First-principles data

gas-phase dissociative electron attachment e⁻ + GeMe3(NEtMe) → GeMe3 + NEtMe⁻ by B2GP-PLYP-D3(BJ)//ωB97X-D3(BJ) (remark: not checked against measurements) → Eth (thermochemical, 0 K) 2.68 eV
vacuum-separated Hf0.5Zr0.5O2 (001) slab containing 6 cation layers and constructed from the monoclinic structure (space group P21/c), alternating Hf and Zr planes, 1 NH3 adsorbed per 27 Å² cell on each surface by HSE06 on r2SCAN+rVV10 geometries (remark: not checked against measurements) → surface formation energy (mean of both faces, relative to the crystal and free NH3 at 0 K) 0.80 J/m², formation energy relative to monoclinic P21/c bulk and gas-phase NH3 at 0 K 221.7 meV per cation, E_rel of the parent crystal (reference: bulk monoclinic P21/c) 0.1 meV per cation, mean NH3 uptake energy per molecule, relative to the adsorbate-free film (negative if downhill) -1.229 eV
gas-phase dissociative electron attachment e⁻ + MoO2(Me-amd) → MoO2 + Me-amd⁻, Me-amd: N,N'-dimethylacetamidinato by B2GP-PLYP-D3(BJ)//ωB97X-D3(BJ) (remark: not checked against measurements) → Eth (thermochemical, 0 K) 3.52 eV
SiF4 adsorbed on β-Si3N4(0001) carrying 6.0 F atoms and 6.0 NH groups per square nanometre, molecular adsorption, coverage 0.67 nm⁻² by r2SCAN+rVV10 → sum of the net atomic Bader charges over the adsorbate 0.00 e, change in vacuum level on adsorption -0.05 eV
Ti(CH3)Br3* on γ-TiAl(110) with Al termination by rev-vdW-DF2 → Bader net charge Q_ads -1.63 e, change in work function due to adsorption of one adsorbate per 1.37 nm² 0.23 eV, highest adsorbate normal-mode frequency (harmonic approximation) 3008 cm⁻¹
monoclinic HfO2 (P21/c), interstitial O, charge -1, spin 1/2, about C1 symmetry, nucleus: O with 1 O at 2.03 Å and 3 Hf at 2.08 to 2.20 Å, 2.03 Å from the atom with the most spin by HSE06 (remark: this charge is never the stable one) → ¹⁷O isotropic hyperfine coupling constant -53.1 MHz, anisotropic part b of the ¹⁷O hyperfine interaction (A∥ = a_iso + 2b) -63.8 MHz, CQ(¹⁷O) -3.96 MHz, EFG asymmetry parameter η 0.37, Voronoi spin population of the atom 0.376 electrons, l = 0 projected spin population in the atom's PAW sphere 0.009 electrons
clean (0001) facet of Ru, reaction [C4H9S]* + Hf(OiPr)4 → OiPr* + [C4H9S]Hf(OiPr)3 (Hf(OiPr)4 = tetraisopropoxohafnium) at a full inhibitor layer of butanethiol (bound by BuSH → C4H9S* + ½ H2; 5.7 per nm²), less one molecule per cell,, 10 Pa gas pressure, 1.57 nm² cell by transition-state theory on rev-vdW-DF2//r2SCAN+rVV10 (remark: not checked against measurements; a structure isn't fully relaxed; from a constrained structure, not a true saddle; the final products' energy is unknown; with estimated vibrations) → log10(net TOF / s⁻¹) at 150 °C, without competing reactions -58.7, log10(net TOF / s⁻¹) at 250 °C, without competing reactions -48.4, log10(net TOF / s⁻¹) at 350 °C, without competing reactions -41.4
bixbyite In2O3 (Ia-3), Fe on In's site, charge +2, spin 3/2, on the In site with 6 O at a mean 2.18 Å, about S6 symmetry, nucleus: In with 6 O at 2.17 to 2.23 Å, 5.07 Å from the atom with the most spin, mean of 6 alike by DD-PBE0 on HSE06 geometries → e²Qq/h of ¹¹⁵In 158 MHz, Voronoi spin population of the atom 0.000 electrons
gas-phase ligand exchange between NbF5 and SiH2Cl2 to form NbHF4 and SiHCl2F by ωB97M-V//ωB97X-D3(BJ) (remark: not checked against measurements) → activation enthalpy at 298 K relative to the separated reactants on the singlet surface 60.9 kJ mol⁻¹
gaseous RuH(CO)2, name: dicarbonylhydridoruthenium by ωB97M-V//ωB97X-D3(BJ) (remark: not checked against measurements) → IE_v 8.12 eV, adiabatic ionization potential 7.34 eV, VEA 0.97 eV, vertical photodetachment energy of the anion 2.05 eV
reaction BC* → B* + C* on Si-terminated PtSi(011) (axes b < a < c) by rev-vdW-DF2 (remark: this method missed its lab check; the surface itself rearranges; a much lower path may exist) → intrinsic activation energy of the surface step, from the adsorbed reactant 2.23 eV
H_i in a-In-Ga-Zn-O (In:Ga:Zn = 2:3:1), EF at CBM, ½H2 as reference state, 174-atom structure no. 2 by DD-PBE0 (remark: a learned potential made the glass; not checked against measurements) → formation energy at the most stable site in charge state +1 -0.93 eV, formation energy E_f at the most favorable site for charge -1, with the -1 state restricted to the hydride -0.07 eV